Calculated properties

Cd5STe4 (Cm)
functional: r²SCAN
unit-cell parameter a: 7.864 angstrom
cell length b: 4.549 angstrom
c: 18.73 angstrom
density: 5.529 g cm⁻³
average distance from each atom to its closest neighbor: 2.748 angstrom
mean Te–neighbor distance (4 nearest neighbors): 2.818 angstrom

Fe-Pd-Zn compound FePd₂Zn (P4/mmm, tetragonal), (110) slab, thickness t = 3.9 Å
functional: r²SCAN
vacuum work function: 4.58 eV

Li₃CeSb₂ (lithium cerium antimonide) (P3̄m1, trigonal), (101̄0) slab, thickness t = 11.8 Å
functional: PBEsol+SOC
calculated electronic band gap: 0.00 eV

Ti-Ru compound Ti₅Ru (P4/mmm, tetragonal)
functional: PBEsol
formation enthalpy: -0.22 eV/atom

ScTeS (Cmcm, orthorhombic)
functional: r²SCAN
unit-cell parameter a: 3.979 angstrom
cell length b: 14.54 angstrom
c: 5.278 angstrom

LuAgTe2 (P-421m), (100) surface, 6.9 Å film
functional: PBEsol
ionization energy: 5.46 eV

Lu₂SnCl₂ (lutetium tin chloride) (P3̄m1, trigonal), 2D form, 1-layer
functional: HSE06+D3(BJ)
calculated electronic band gap: 0.00 eV

nickel disulphide (NiS₂), platinum on the nickel site (Pt(Ni)) in a sheet, 1 out of 8
functional: HISS+SOC
conduction band minimum below the vacuum level: 3.71 eV

Sr-Au-Sn compound Sr₃Au₂Sn₂ (C2/m, monoclinic), (001) slab, thickness t = 15.1 Å
functional: r2SCAN+D3(BJ)-ATM
density of states within about 0.2 eV of the Fermi energy: 0.767 states/eV per atom

In₈Bi₄Se₃S (C222, orthorhombic)
functional: AM05
density of states within about 0.4 eV of the Fermi energy: 0.330 states/eV per atom

La8AgCu2 (C2/m)
functional: PET-MAD-S 1.6 (machine-learned potential)
Voigt–Reuss–Hill shear modulus: 6.66 GPa
Young's modulus (Voigt–Reuss–Hill average): 18.69 GPa
νH: 0.404
isotropic aggregate VP: 2.461 km/s
transverse elastic wave velocity in the polycrystal: 0.989 km/s
θD^el: 107.5 K

Pt-Cu compound Pt₃Cu₂ (C2/m, monoclinic)
functional: HISS
volume per atom: 13.9 A^3/atom